Formula; Symmetry; Functional; Result
Ag5Au2Te4; C2/m; r2SCAN+rVV10; formation energy per atom 0.0 eV atom⁻¹
La2Ag3Ga5; Ibam; r²SCAN; "minimum silver–gallium bond distance d_min 2.54 Å; NN Ga–Ga separation 2.60 Å; minimum lanthanum–gallium bond distance d_min 3.33 Å"
Rh4B3; R-3m; r²SCAN; "average volume of rhodium atoms by Bader partitioning 14.2 Å^3; average volume of boron atoms by Bader partitioning 6.5 Å^3"
La6RhAg2C; P21/c; r²SCAN; "average La Bader charge 1.20 e; average Rh Bader charge -1.74 e; average Ag Bader charge -1.71 e; average C Bader charge -2.03 e"
Sr3CuFe2O9; P-3m1; r2SCAN+U; "interband part of Im ε(ω) at a photon energy of 0.5 eV 13; interband part of Im ε(ω) at a photon energy of 0.75 eV 7.5; interband part of Im ε(ω) at a photon energy of 1 eV 6.6; interband part of Im ε(ω) at a photon energy of 1.25 eV 6.9; interband part of Im ε(ω) at a photon energy of 1.5 eV 5.1; interband part of Im ε(ω) at a photon energy of 2 eV 3.8"
SrCrC; P4/nmm; r2SCAN+rVV10; "interband part of Im ε(ω) at a photon energy of 3 eV 5.7; interband part of Im ε(ω) at a photon energy of 5 eV 5.0"
BaCa3Pt; Pmn21; r2SCAN+rVV10; "interband part of Im ε(ω) at a photon energy of 3 eV 2.9; interband part of Im ε(ω) at a photon energy of 5 eV 3.2"
Ca2Ni5Cu5; Pmmm; r²SCAN; "number of 3d electrons per nickel atom in filled states 9.0; occupied Ni 3d band centre relative to EF -1.49 eV; number of 3d electrons per copper atom in filled states 9.8; occupied Cu 3d band centre relative to EF -3.06 eV"
Ba2CuAgAs2; P-6m2; r2SCAN+rVV10; "number of 4s electrons per arsenic atom in filled states 1.8; occupied As 4s band center relative to the valence band maximum -10.79 eV; number of 4p electrons per arsenic atom in filled states 4.7; occupied As 4p band center relative to the valence band maximum -2.60 eV"
chromium tantalate; P2/c; r2SCAN+U shifted to the HSE06 gap; "refractive index n along [010] at λ = 589 nm 2.22; index of refraction at 589 nm approximately perpendicular to the bc-plane 2.27; refractive index n for 589 nm light polarised at 4° to the c axis 2.29"
Ti2Pt3Si4; Cmce; r²SCAN; formation energy per atom -0.7 eV atom⁻¹
NiAgAs2; P-3m1; r²SCAN; "minimum nickel–arsenic bond distance d_min 2.41 Å; minimum nickel–silver bond distance d_min 2.74 Å"